When the (150) surface of SrAuIn4 (Cmcm) is calculated with r2SCAN, the work function Φ is 3.74 eV.
We ran r2SCAN+rVV10 on RbBeP (P63/mmc) and found that its K0 is 48 GPa.
We ran r2SCAN on the (111) surface of Ge3SiO8 (P21/c) and found that its valence band maximum below the vacuum level is 8.26 eV.
We ran HSE06 on Mg2NbO2F3 (Imm2) and found that its calculated band-gap energy is 2.26 eV.